First-principles data

triclinic GaAlS$_{3}$ (P-1), neutral Ga vacancy (VGa), 30-atom host supercell | HSE06+D3(BJ) | computed widest DOS gap near the Fermi level E$_{F}$: 1.249 eV | computed HOMO-LUMO gap: 0.806 eV | total spin moment per cell: 1 Bohr magnetons | highest spin moment of any atom: 0.400 Bohr magnetons
orthorhombic ordered Al$_{0.5}$In$_{0.5}$P$_{0.5}$As$_{0.25}$Sb$_{0.25}$ (Pmm2) | DFT (PBEsol) | average electron effective mass: 0.10 mₑ
TlGaSSe, neutral antisite Tl on the Ga sublattice (TlGa) in a sheet, 36-atom host supercell | DFT (PBE) | thickness between the outermost atoms: 5.459 Å | average outward relaxation of the first-neighbor shell around the defect: 0.531 Å | largest displacement magnitude among host-lattice atoms: 1.504 Å
InAlN2 (Pna21), (100) surface, 14.4 Å film | LAK (remark: doubtful: it includes the strain energy of another functional's geometry) | surface energy: 1.78 J m⁻²
rhombohedral NiO (R-3m), neutral O interstitial (O$_{\mathrm{i}}$), 28-atom host supercell | DFT (PBEsol) | largest displacement magnitude among host-lattice atoms: 0.713 Å
RuRh (C2/m), (001) surface, 8.2 Å film | SevenNet-0 (machine-learned potential) | surface energy: 2.22 J m⁻²
orthorhombic PdNiGeSi (Pmn2$_{1}$), (100) slab, 3.5 Å thick layer | rSCAN | average DOS within approximately ±0.2 eV of the Fermi level: 0.472 states/eV per atom
NbMoSn2S5Se3 (Cm) | DFT-LDA (remark: doubtful: the average over energy may be far from the value at the Fermi level itself, and can even change the other way) | average DOS within approximately ±0.4 eV of the Fermi level: 0.445 states/eV per atom
monoclinic Pt$_{7}$PdGeSi$_{7}$ (Pm), neutral Pt vacancy (VPt) (site 5 of 7), 32-atom host supercell, chemical potentials taken from the elemental phases | DFT (PBEsol) | defect formation enthalpy ΔH$_{f}$: 1.77 eV
rhombohedral ordered CdSe$_{0.2}$Te$_{0.8}$ (R3m), (11-20) slab, 6.9 Å thick layer | SevenNet-0 (machine-learned potential) | surface energy: 0.19 J m⁻²
HfCoNiSi2 (C2/m), Ga substituting for Si (next to 3 Co, 1 Ni and 1 Si), 1 in 12 | optB86b-vdW | average DOS within approximately ±0.4 eV of the Fermi level: 0.633 states/eV per atom
Co2Ni4P3 (Amm2) | DFT (PBE) (remark: doubtful: the cell and its end members may not have kept one structure) | E$_{mix}$ (ref. Ni$_{2}$P and Co$_{2}$P, both P-62m): -19.23 meV/atom
orthorhombic PtAuSn$_{8}$ (C222), (010) slab, 5.9 Å thick layer | DFT (PBE) (remark: doubtful) | average DOS within approximately ±0.2 eV of the Fermi level: 0.198 states/eV per atom
Ti8V2C3N3 (P3m1) | DFT (PBEsol) | average DOS within approximately ±0.4 eV of the Fermi level: 0.653 states/eV per atom
In$_{2}$BiTe$_{3}$, thin (10-10)-oriented layer, around 8 Å thick, {211} surface in the parent cubic setting, substitutional Y on the outermost In sites | MS2 | computed band gap E$_{g}$: 0.00 eV
rock-salt NbC (Fm-3m), Ta substituting for Nb, 1 in 16 | DFT-LDA | average DOS within approximately ±0.4 eV of the Fermi level: 0.368 states/eV per atom